Calculated properties

[SevenNet-0 (machine-learned potential)] CaZn2O3 in P3m1: c44 = 13.13 GPa, Voigt-Reuss-Hill Poisson ratio ν_VRH = 0.401, polycrystalline P-wave velocity = 5.539 km/s, vt (polycrystal) = 2.249 km/s, θD from the mean sound velocity = 313.4 K